Task: estimate the r²SCAN result for ScAg2FeF7 (space group Imma, no. 74).
Answer: magnetization M 0.00 μB/atom

Q: What does rev-vdW-DF2 give for wolframite-type ScTaO4 (-1% uniaxial strain along [100])?
A: The calculated E_gap is 4.02 eV.

Q: What does r²SCAN give for Ga4AsSb3 (space group P-43m, no. 215)?
A: The K0 is 57 GPa.

Task: estimate the PBE+D3(BJ) result for NbWS2Se2 (space group Cm, no. 8).
Answer: formation energy per atom -0.89 eV atom⁻¹